tetragonal Hf3 O12 Sr4 Zr1 (space group #83) / PBE / energy of mixing from SrHfO3 and SrZrO3 in the I4/mcm structure 0.116 meV/atom